Calculated properties

## As1 Ga1 In2 P2 (Cm), (010) facet, film thickness 4.1 Å
HSE03 results
theoretical minimum direct energy gap: 2.318 eV